Li$_{6}$Zn$_{5}$Sn in Immm by r2SCAN meta-GGA → transverse acoustic velocity v$_{T}$ in polycrystalline form 2.475 km/s, Debye temperature from elastic constants 328.7 K
Mg$_{2}$Ni$_{3}$O$_{8}$ in C2/m by PBEsol+DMFT → largest local d moment surviving at long times in the paramagnet 0.012 Bohr magnetons, largest unscreened (instantaneous) d-shell local moment 1.181 Bohr magnetons
K$_{2}$SrCd$_{2}$O$_{4}$ in C2/m, barium-on-potassium substitution, 1 out of 6 by DFT-LDA (remark: doubtful: it includes the strain energy of another functional's geometry) → substitution energy E$_{sub}$ -1.76 eV
Ta$_{4}$GaB in P4/mcc by PET-MAD-S 1.6 (machine-learned potential) → E$_{form}$ -0.47 eV per atom